1. Mo (Im$\bar{3}$m, cubic), ordered alloy formed by replacing 1 out of every 16 Mo atoms with Mg, neutral Mo15Mg cell of symmetry Pm-3m, in tension along [100], other stresses relaxed: r²SCAN lateral strain ε$_{lat}$ normal to the plane containing the load axis and [010] at 1% longitudinal tensile strain -0.3 %, lateral strain ε$_{lat}$ normal to the plane containing the load axis and [010] at 2.5% longitudinal tensile strain -0.7 %, lateral strain ε$_{lat}$ normal to the plane containing the load axis and [010] at 5% longitudinal tensile strain -1.3 %, lateral strain ε$_{lat}$ normal to the plane containing the load axis and [010] at 7.5% longitudinal tensile strain -1.9 %, lateral strain ε$_{lat}$ normal to the plane containing the load axis and [010] at 10% longitudinal tensile strain -2.6 %, lateral strain ε$_{lat}$ normal to the plane containing the load axis and [010] at 12.5% longitudinal tensile strain -3.4 %